compound	symmetry	functional	computed bandgap energy [eV]
Ca3Mg5F16	#15	HSE06 hybrid DFT	8.83